{"compound": "low-density non-crystalline InGaZnO4 (mass density 4.75 g/cm³)", "system": "16 O atoms (those within 4 Å of the defect) at an O vacancy holding two H (charge 0; as two H on metals; the missing O was bonded to 2 In, 1 Ga and 1 Zn; nearest metals In at 2.0 Å, Ga at 2.3 Å, Zn at 2.6 Å, In at 2.6 Å and Zn at 3.5 Å)", "method": "r²SCAN", "remark": "not checked against measurements; a learned potential made the glass; includes a lasting rearrangement of the glass", "mean initial-state O 1s binding-energy shift (relative to the same atoms without the defect) [eV]": 0.10}
{"compound": "amorphous In-Ga-Zn oxide (In:Ga:Zn = 1:4:1)", "system": "12 non-hydroxyl O atoms (those within 4 Å of the defect) at interstitial H (charge -1; as a hydroxyl; nearest metals Zn at 2.3 Å, Ga at 2.3 Å, In at 2.5 Å, Ga at 2.8 Å and Ga at 3.0 Å)", "method": "r²SCAN", "remark": "not checked against measurements; a learned potential made the glass; metals trap two of the electrons, and in HSE06 such forms are almost never as stable as charge +1; without the cell's charged background, about 0.2 eV higher per unit of positive charge", "mean initial-state O 1s binding-energy shift (relative to the same atoms without the defect) [eV]": -0.11}
{"compound": "amorphous GaZnO_x (Ga/Zn = 2/1)", "system": "20 non-hydroxyl O atoms (those within 4 Å of the defect) at an O vacancy holding two H (charge +2; as one H on metal and a hydroxyl; the missing O was bonded to 2 Ga and 1 Zn; nearest metals Ga at 1.8 Å, Ga at 1.9 Å, Zn at 3.2 Å, Ga at 3.4 Å and Ga at 3.5 Å)", "method": "r²SCAN", "remark": "not checked against measurements; a learned potential made the glass; without the cell's charged background, about 0.2 eV higher per unit of positive charge", "mean initial-state O 1s binding-energy shift (relative to the same atoms without the defect) [eV]": 0.22}